Simulation summary

densified amorphous SiO2, one He atom by r2SCAN+rVV10 (remark: not checked against measurements; the glass is a bond-switching model) => solution energy at the lowest site (from the free gas, negative if bound, median over 5 cells) -0.03 eV, solution energy at the lowest site with zero-point energy (from the free gas, negative if bound, median over 5 cells) -0.01 eV